| compound | space group | system | theory | remark | result | experiment |
|---|---|---|---|---|---|---|
| post-perovskite magnesium metasilicate | - | under biaxial strain of -3% in the (001) plane | r²SCAN | - | theoretical direct band gap 6.568 eV | unstrained MgSiO3 (enstatite, Pbca): band gap = 8.8 eV (300 K, normal-incidence specular reflectance) |
| rhombohedral YbRbSe2 | R-3m, #166 | under biaxial strain of +0.5% in the (0001) plane | HSE | 4f levels left out | theoretical direct band gap 3.646 eV; strain-induced change in total energy 0.402 meV per atom; average in-plane normal stress (+ tensile, − compressive) 0.428 GPa | - |
| KLiNb2S6 | R3 | +3% biaxial strain in the (10-10) plane, other dimensions held | HSE | - | theoretical direct band gap 2.134 eV | - |
| C4Si | R3m | +2.4% uniaxial strain along [0001] | HSE | - | theoretical direct band gap 4.159 eV | - |
| Be2Zn3Se5 | R3m | - | MN12-SX | - | theoretical direct band gap 2.975 eV | - |
| Ca2H3Br | P-3m1 | +1.6% uniaxial strain along [0001], other dimensions held | HSE | - | theoretical direct band gap 2.890 eV; strain-induced change in total energy 0.860 meV per atom; uniaxial stress (tension positive) 1.294 GPa | - |
| InAl6Sb7 | R3 | - | HSE | - | theoretical direct band gap 1.967 eV; harmonic average of the effective mass of holes over crystal directions 0.184 m_e | - |
| tetragonal CBrN | I4mm, #107 | - | revM06 | - | theoretical direct band gap 8.416 eV | - |
| Ag2AlGaGeO6 | C2 | - | HSE | - | theoretical direct band gap 2.812 eV; 50th-percentile optical transition energy 9.930 eV | - |
| triclinic C16H10HgN4O2 | P-1, #2 | under 1.5 GPa pressure | r²SCANh | - | theoretical direct band gap 2.456 eV | - |
| cubic Kr (krypton) | Fm-3m, #225 | - | HSEsol | - | theoretical direct band gap 8.616 eV | Kr (solid, Fm-3m): band gap = 11.6 eV (single crystal) |
| monoclinic Ti3SrO7 | P21/m, #11 | +2% axial strain along [100] at fixed cross-section | HSE | - | theoretical direct band gap 4.376 eV | - |
| tetragonal SnHgRb2Se4 | I-42m, #121 | - | DD-r²SCANH | - | theoretical direct band gap 2.825 eV | - |
| C10H8N2S2 | P21/c | - | HSE06+D3 | - | theoretical direct band gap 4.005 eV | - |
| rhombohedral Sc4HgP4Te | R3m, #160 | at the lattice parameters of HgIn4P4Te | HSE | - | theoretical direct band gap 1.623 eV | - |
| tetragonal MoCaBa2O6 | I4/m, #87 | - | GGA-PBEsol | - | theoretical direct band gap 2.276 eV | - |